Simulation summary

crystal; case; theory; remark; ¹⁷O quadrupolar coupling constant C_Q [MHz]
low-density a-InGaZnO4 (ρ = 5.24 g/cm³); "O atom (bonded to 1 In, 1 Ga and 1 Zn; 3.74 Å from the defect) (the higher in coupling of 2 such) at an O vacancy holding one H (charge +1; as H on metal; the missing O was bonded to 1 Ga and 2 Zn; nearest metals Ga at 1.9 Å, Zn at 2.1 Å, Zn at 2.2 Å, Zn at 3.0 Å and Ga at 3.0 Å)"; HSE06 on r2SCAN geometries; "such values missed their lab check; a learned potential made the glass; includes a lasting rearrangement of the glass"; 5.32